Calculated properties

1. pristine Ag(111), ordered monolayer of the phosphonic acid C11H25O4P (R-PO(OH)2 → RPO3H* + ½ H2, R = 11-hydroxyundecyl), 4.63 molecules per nm², 1 per cell: rev-vdW-DF2 number of gauche dihedrals in the tail chains 0 per cell, number of adsorbate–surface bonds averaged over the molecules 3 per molecule, mean d(O_mol–Ag_surf) 2.40 Å
2. H* on Si-terminated tetragonal WSi$_{2}$(112) with additional Si preadsorbed at a coverage of 14.5 nm⁻², 1.24 nm² cell: rev-vdW-DF2 (remark: this method missed its lab check on clean surfaces; the surface itself rearranges; the search may have missed a lower arrangement of the layer) formation energy relative to H$_{2}$(g) -0.70 eV, adsorption energy relative to that on the clean surface (positive = destabilized) -0.13 eV
3. baddeleyite (zirconium dioxide), hafnium incorporated on the zirconium sublattice complexed with the oxygen vacancy, charge +2, on the O site with 3 Zr at 2.05 to 2.16 Å, atom: Zr with 6 O at 2.04 to 2.22 Å, 2.3 Å from the defect: r2SCAN ΔSCF (remark: such values missed their lab check, which had only other elements) Zr 3d core-level shift relative to the perfect crystal 0.47 eV, Zr 3d initial-state CLS vs. defect-free bulk 0.47 eV, final-state relaxation contribution to the Zr 3d BE shift from the perfect-lattice value 0.00 eV
4. InAl$_{3}$P$_{4}$ [P-43m], argon at an interstitial site, an ordered alloy, with the pure elements as reservoirs: DFT-HSE06 (remark: a lower state may be missing; not checked against measurements) formation energy with the Fermi level at midgap 5.13 eV, equilibrium charge state for a mid-gap Fermi level 0.00 e, formation energy at the VBM for charge state +2 3.66 eV, formation energy at the VBM for charge state 0 5.13 eV
5. cubic zinc-blende AlN with 12.5% of the cations substituted by Sr and 12.5% by Ti, stress-free, one quasi-random Al36Sr6Ti6N48 cell: HSE06 on r2SCAN+rVV10 geometries (remark: not checked against measurements) E$_{VBM}$ − E$_{VBM}$(wurtzite), aligned at the anions -0.25 eV, conduction band minimum relative to that of the wurtzite phase, anion-aligned 0.20 eV
6. Si$_{2}$Cl$_{6}$* → SiCl$_{2}$SiCl$_{3}$* + Cl* on Br-precovered, Si-terminated NbSi$_{2}$(10-12) (5.2 Br/nm²), 1.53 nm² cell: harmonic transition-state theory on optB88-vdW//rev-vdW-DF2 (remark: the same calculation in rev-vdW-DF2 missed its lab check on clean surfaces' barriers; DFT didn't follow the whole path; may be too fast, as any rise to the separated fragments isn't counted) log10 of the probability of reaction per impinging gas molecule at 300 °C, provided the layer does not block it -7.3
7. Ti_Ni substitutional defect at the Σ7 (321)[-111] symmetric tilt GB in NiAl (CsCl type), substituting for Ni 2.1 Å from the boundary plane, one solute atom per 0.92 nm²: DFT-r2SCAN (remark: not checked against measurements) solute binding energy relative to a substitutional site in bulk NiAl, negative if bound -0.93 eV
8. cubic diamond (Fd-3m) with 3.12% substitution of C by As (dopant density 5.5×10²¹ cm⁻³), periodic array of neutral dopants, at the undoped r2SCAN lattice, no spin-orbit coupling: DFT-r2SCAN (remark: the same calculation in HSE06 missed its lab check) calculated electron-induced band gap change in the pristine host (jellium model, equal carrier density) -0.029 eV, electron effective mass from the plasma frequency (undoped host in jellium, same n) 0.467 m_e, bare plasma frequency ω$_{p}$ of the dopant-free host with equally many electrons in jellium 4.05 eV
9. RhSi [P213], B20 structure, in shear on (001) along [110], other stresses relaxed: DFT-r2SCAN E$_{strain}$ at shear strain γ = 1.4% 0.8 meV atom⁻¹, E$_{strain}$ at shear strain γ = 3.5% 5.0 meV atom⁻¹, E$_{strain}$ at shear strain γ = 7% 19.8 meV atom⁻¹, E$_{strain}$ at shear strain γ = 10.5% 43.8 meV atom⁻¹, E$_{strain}$ at shear strain γ = 14% 75.6 meV atom⁻¹, E$_{strain}$ at shear strain γ = 17.5% 113.7 meV atom⁻¹
10. diamond (carbon), substitutional aluminum atom complexed with a substitutional tin atom, charge 0, spin 1/2, about Cs symmetry, nucleus: Sn with 6 C at 1.95 to 2.42 Å and 1 Al at 2.32 Å, part of the defect, 2.13 Å from the atom with the most spin: r2SCAN on HSE06 geometries local spin population from Voronoi analysis 0.017 electrons
11. gas-phase dissociative ionization e⁻ + NbF5(NHMe2) → NbF5⁺ + HNMe2 + 2 e⁻: PBE0-D3(BJ)//ωB97X-D3(BJ) (remark: not checked against measurements) thermodynamic threshold (T = 0 K) 14.44 eV
12. reaction SiI$_{3}$OCH(CH$_{2}$N(CH$_{3}$)$_{2}$)(CH$_{3}$)* → SiI$_{2}$OCH(CH$_{2}$N(CH$_{3}$)$_{2}$)(CH$_{3}$)* + I* on Ni/Si-terminated NiSi(010) (axes b < a < c): RPBE//rev-vdW-DF2 (remark: not checked against measurements; the surface itself rearranges; may include a sideways shift of the top layer, which this method favours) ΔE$_{r}$ (each adsorbed species calculated separately) -1.28 eV
13. hexagonal La$_{2}$O$_{3}$(0001), clean at the outset, after O→Cl exchange of 5.8 O per nm² with 2 Cl per O removed, 1.20 nm² cell: r2SCAN+rVV10 (remark: a rebuilt layer, which a real surface needn't reach) mean q$_{Bader}$(La) before modification, lifted surface La bonded to 4 added Cl atoms 2.09 e, mean Bader charge after the modification, lifted surface La bonded to 4 Cl of the added atoms 2.10 e, mean bond length before surface treatment for the retained back bonds to oxygen of a lifted surface lanthanum atom binding 4 added Cl 2.561 Å, mean intact La–O back-bond length after modification for a raised surface La atom bound to 4 added Cl 2.287 Å
14. reaction Cu(CF3C(O)CC(CF3)O)(vtms)* → Cu(vtms)* + CF3C(O)CC(CF3)O* on Al/Cu-terminated θ-CuAl2(101), vtms: vinyltrimethylsilane, SiC5H12: harmonic transition-state theory on RPBE//rev-vdW-DF2 (remark: a bond is so stretched that an adsorbate may be little more than its pieces; the saddle has no imaginary mode on a rigid slab) log₁₀ of the forward rate constant k$_{f}$ (s⁻¹) at 200 °C 11.5, log₁₀ of the forward rate constant k$_{f}$ (s⁻¹) at 300 °C 11.6, log₁₀ of the forward rate constant k$_{f}$ (s⁻¹) at 400 °C 11.7
15. dication [Ir(C$_{2}$H$_{3}$N$_{3}$)(OH)(H$_{2}$O)$_{4}$]²⁺ in water, octahedral, singlet, ligand bound by 1 ring N, protonated at ring N; ligand, in any protonation state: 1,2,4-triazole: B3LYP-D4/C-PCM with no outer waters highest ν$_{harm}$ 3785 cm^-1
16. an O vacancy near the interface of SiO2 on GaN(1-100), 0.7 Å into the amorphous SiO2 from interface 1: DFT-r2SCAN (remark: one site in one model; the same calculation in HSE06 missed its lab check) thermodynamic charge-state transition energy (+1/0) from the valence band top of GaN 0.67 eV
17. Si,Sn-codoped polar orthorhombic HfO$_{2}$ (Pca2₁) with 6.25% Si and 6.25% Sn on the cation sites, stress-free, one quasi-random Hf28Si2Sn2O64 cell, uniform polarization reversal through the tetragonal structure: HSE06 on r2SCAN+rVV10 geometries (remark: the polar phase is strongly distorted; the tetragonal structure is distorted) calculated energy gap (at the transition state) 5.56 eV
18. gas-phase silylation Ti(CH3)2Cp2 + SiH4 → Ti(SiH3)(CH3)Cp2 + CH4: ωB97M-V//ωB97X-D3(BJ) Eckart tunnelling correction κ for the highest-energy TS at 100 °C 1.4, Eckart tunnelling correction κ for the highest-energy TS at 200 °C 1.2, Eckart tunnelling correction κ for the highest-energy TS at 300 °C 1.2, Eckart tunnelling correction κ for the highest-energy TS at 400 °C 1.1
19. Si-site-doped SiGe (F-43m) with 7.3×10²⁰ V atoms per cm³ (3.12% of that sublattice), ordered alloy, periodic array of neutral dopants, at the undoped r2SCAN lattice, no spin-orbit coupling: LAK on r2SCAN geometries (remark: not checked against measurements) height of the L valley above the bottom of the conduction band in the pure host 0.451 eV, doping-induced shift of the L valley relative to the conduction band edge 0.008 eV
20. amorphous In-Zn oxide (In:Zn = 1:1), In atom (bonded to 6 O at 2.12 to 2.23 Å), defect-free, quenched sample 6: LAK on r2SCAN geometries (remark: such values missed their lab check, which had only other elements; a learned potential made the glass; the sign means little, as η is near 1) QCC C_Q for In-115 -111 MHz
21. gallium(III) oxide [C2/m], (100) cleavage with H occupying interstitial sites on the fracture plane, β-gallia-type structure, axes b < c < a, β = 104°, 5.64 H per nm² or 1 per primitive cell of the plane, neutral cell, cut between atomic planes 1.83 Å apart, with O outermost on both sides: r2SCAN+rVV10 on r2SCAN geometries (remark: not checked against measurements) relaxed ΔW$_{sep}$ per H atom (bulk-to-surface E$_{seg}$, negative if embrittling) -0.69 eV, change in relaxed work of separation ΔW$_{sep}$/W$_{sep}$,0 relative to the pure crystal -35.2 %, relaxed work of separation W$_{sep}$ (both surfaces combined) 1.157 J/m²
22. amorphous GeSe2, reaction Ge-Se + H2O → Ge-OH + H-Se of one molecule with one Ge-Se bond, at the bond with the lowest transition state found: r2SCAN on r2SCAN+rVV10 geometries (remark: barely checked against measurements; a learned potential made the glass; probably about 0.2 eV too low, to judge by coupled cluster on molecules) barrier height from the molecule's lowest-energy configuration adjacent to the bond 0.67 eV
23. amorphous In-Ga oxide (In:Ga = 2:1), O atom (bonded to 4 In; 3.73 Å from the defect) at interstitial H (charge -1; as a hydroxyl; nearest metals In at 2.4 Å, In at 2.5 Å, In at 2.5 Å, In at 2.6 Å and Ga at 3.0 Å): LAK on r2SCAN geometries (remark: such values missed their lab check; a learned potential made the glass; metals trap two of the electrons, and in HSE06 such forms are almost never as stable as charge +1; includes a lasting rearrangement of the glass; the sign means little, as η is near 1) ¹⁷O NMR quadrupolar coupling parameter C_Q 1.25 MHz
24. a-In-Zn-O (cation ratio In:Zn = 5:1), O atom (bonded to 4 In; 3.54 Å from the defect) at an O vacancy (charge +2; the missing O was bonded to 4 In; nearest metals In at 2.3 Å, In at 2.7 Å, In at 2.7 Å, In at 2.9 Å and In at 3.5 Å): HSE06 on r2SCAN geometries (remark: such values missed their lab check; a learned potential made the glass; includes a lasting rearrangement of the glass) ¹⁷O NMR quadrupolar coupling parameter C_Q -1.61 MHz
25. the transition state of the gas-phase protolysis ZrCl4 + CH3C(O)OH → Zr(CH3C(O)O)Cl3 + HCl, singlet path: ωB97X-D3(BJ) forming H–Cl bond length 1.35 Å, Mayer bond order (MBO) of the H–Cl bond being formed 0.80
26. monoclinic hafnia, tin incorporated on the hafnium sublattice complexed with strontium incorporated on the hafnium sublattice, charge -2: DFT-r2SCAN (remark: such values missed their lab check) initial-state O 1s core-level binding energy shift relative to the pristine crystal for an atom 3.2 Å from the defect center (2nd highest value among 3 inequivalent site types at that distance) -0.93 eV, initial-state O 1s BE shift vs. pristine bulk (one atom at 3.2 Å from the defect center, highest-valued of 3 distinct environments there) -0.21 eV, initial-state O 1s core-level binding energy shift relative to the pristine crystal for an atom 3.3 Å from the defect center -1.11 eV, initial-state O 1s core-level binding energy shift relative to the pristine crystal for an atom 3.5 Å from the defect center -0.04 eV, initial-state O 1s core-level binding-energy shift relative to the perfect crystal (single atom 4.0 Å from the defect center, lower value of the 2 inequivalent sites at that distance) -0.80 eV, O 1s BE shift vs. defect-free bulk in the initial-state approximation (single atom 4.0 Å from the defect centre, higher-valued of 2 environments at this distance) 0.03 eV
27. a-In-Zn-O (cation ratio In:Zn = 1:2), O atom (neighbours Zn at 2.04 Å (which has 4 O), Zn at 2.08 Å (4 O), In at 2.19 Å (4 O), In at 2.20 Å (6 O); 2.49 Å from the defect) at an O vacancy (charge +2; the missing O was bonded to 4 In; nearest metals In at 2.4 Å, In at 2.4 Å, In at 2.5 Å, In at 2.7 Å and Zn at 3.0 Å): r2SCAN with half a core hole (remark: such values missed their lab check; a learned potential made the glass; the structure isn't a minimum in HSE06) shift in the O K-edge absorption threshold with respect to the same atom without the defect 0.13 eV, centre-of-gravity shift of the O K-edge absorption spectrum with respect to the same atom in the defect-free cell -0.43 eV
28. AlN(10-10), with one F on each top Al and one H on each top N, band of the antisymmetric Al-N stretch of NH bonded to three Al (7 modes per cell), 0.9 nm² cell: r2SCAN+rVV10 (remark: not checked against measurements) surface-normal component of the infrared intensity per cell 1.5 km/mol
29. precursor complex for gas-phase protolysis, AlH(CH3)2 + (CH3)2NNH2 → AlH(CH3N(CH3)NH)(CH3) + CH4, spin singlet: ωB97M-V//ωB97X-D3(BJ) (remark: not checked against measurements) enthalpy at 298 K with respect to the infinitely separated reactants -120.0 kJ/mol
30. wurtzite gallium(III) nitride, boron incorporated on the gallium sublattice complexed with manganese incorporated on the gallium sublattice, charge 0, spin 2, about C1 symmetry, nucleus: Ga with 4 N at 1.92 to 1.95 Å, 3.2 Å from the atom with the most spin: DFT-HSE06 (remark: the isotropic part lacks core polarization) ⁶⁹Ga principal hyperfine coupling constant (smallest in magnitude) 10.9 MHz, middle principal value of A(⁶⁹Ga) by magnitude 11.8 MHz, principal value of A(⁶⁹Ga) with the greatest magnitude 14.0 MHz
31. α-quartz SiO2(0001) with 9.7 geminal silanols per nm², after 6.3 exchanges per nm² of OH for F, one impact of a neutral 25 eV Ar atom, incident along the normal, aimed at a point 0.1 Å from the highest Si atom, on a line that passes 1.10 Å from F 0.1 Å above the top and 1.50 Å from O 0.4 Å below the top, slab at 0 K: r2SCAN molecular dynamics (remark: not checked against measurements; the total energy wasn't well conserved; one trajectory, not a mean) kinetic energy of the scattered Ar 1.14 eV, percentage of initial kinetic energy retained by the reflected argon 4.6 %
32. gaseous GaMe2(SiH3), name: dimethyl(silyl)gallium: binary-encounter-Bethe (BEB) theory on Hartree-Fock orbitals with an ωB97M-V threshold (remark: this method missed its lab check) peak electron-impact total ionization cross section (TICS) 13.6 Å²